rVV10 gives B2BrI5 [Pm] an E_form of -0.45 eV/atom. WC gives LuIr4Au [F-43m] (remark: doubtful: it includes the strain energy of another functional's geometry) an E_form of -0.19 eV/atom. PBEsol predicts that Zn5OSe4 [I-4m2] has an E_form of -0.75 eV/atom. r2SCAN+D3(BJ)-ATM gives Zn2Sc3InO8 [R-3m] an E_form of -2.85 eV/atom. SCAN predicts that BeMgCd2Te4 [P-42m] (remark: doubtful: it includes the strain energy of another functional's geometry) has an E_form of -0.57 eV/atom. LDA gives HfVF6 [Fm-3m] an E_form of -3.54 eV/atom. HSE06 gives BaMg2Zn2 [C2/m] an E_form of -0.12 eV/atom. r2SCAN gives NbVN2 [P-6] an E_form of -1.28 eV/atom. MACE-MPA-0 (machine-learned potential) gives Li3SbTe4 [I-42m] an E_form of -0.54 eV/atom. vdW-DF-cx predicts that HfZrV2Si2 [I4mm] (remark: doubtful: it includes the strain energy of another functional's geometry) has an E_form of -0.76 eV/atom. PET-OMAD-S (machine-learned potential) predicts that NaIn3 [I4/mmm] has an E_form of -0.10 eV/atom. LDA predicts that Ga3AlN2As2 [Pmm2] (remark: doubtful: it includes the strain energy of another functional's geometry) has an E_form of -0.37 eV/atom. HSE06 predicts that GeSi3C3Sn [Amm2] has an E_form of 0.27 eV/atom. MACE-MPA-0 (machine-learned potential) gives Ti2TaB6 [P6/mmm] an E_form of -0.96 eV/atom. mBEEF predicts that Ga2Al2N3As [Cmm2] has an E_form of -0.63 eV/atom. HSE06+D3(BJ) gives TiSSe [P3m1] (remark: doubtful: it includes the strain energy of another functional's geometry) an E_form of -1.41 eV/atom. PET-MAD-S 1.6+D3(BJ) (machine-learned potential) predicts that P4Se4Br3Cl [Cm] has an E_form of -0.23 eV/atom. r2SCAN+D3(BJ) gives ScTiZr6Cu4 [I4mm] an E_form of -0.12 eV/atom. HSE06 predicts that CsK3Zn2Se4 [Cm] (remark: doubtful: it includes the strain energy of another functional's geometry) has an E_form of -1.16 eV/atom. HSE06 predicts that Mg2LaAg [F-43m] has an E_form of -0.23 eV/atom. SCAN+rVV10 gives GaAlIn2Sb4 [Cm] (remark: doubtful: it includes the strain energy of another functional's geometry) an E_form of -0.15 eV/atom. r2SCAN gives Cu2Ga4As2Se3S [C2] an E_form of -0.54 eV/atom. r2SCAN predicts that LaLuCN2O2 [P3m1] has an E_form of -2.36 eV/atom. r2SCAN predicts that Cs2MgCdAsP [I212121] has an E_form of -0.67 eV/atom.